Computed values

intermetallic Nb2W3Mo2 (R-3m), neutral Mo antisite on the Nb site (Mo_Nb), 28-atom supercell, elemental reference states by r2SCAN-L (remark: doubtful: it includes the strain energy of another functional's geometry) => formation enthalpy 0.19 eV